Calculated properties

We ran PBE on alpha-nickel monosulfide and found that its density of states within about 0.2 eV of the Fermi level is 0.673 states/eV per atom, its mean Fermi velocity is 3.272 10⁵ m/s, its Drude plasma energy (mean over directions) is 4.465 eV, its Drude plasma energy (in the basal plane) is 3.830 eV, its Drude plasma energy (along c) is 5.519 eV and its resistivity times mean free path, ρλ (mean over directions) is 11.16 10⁻¹⁶ Ω m².
We ran PBEsol on diiron phosphide [Pnma] and found that its energy of formation is -0.59 eV/atom. In the lab, Fe2P (P-62m) shows a formation enthalpy of -160.2 kJ/mol (298 K).
When ordered Sc<sub>0.5</sub>In<sub>0.5</sub>N [C2/m] (ε<sub>biax</sub> = +2% in the (001) plane) is calculated with PET-MAD-S 1.6+D3(BJ) (machine-learned potential), the volume is 12.1 Å³/atom.
We ran HSEsol on a nanosheet of MoSeTe (biaxial in-plane strain ε = +4.8%) and found that its calculated band gap is 1.16 eV.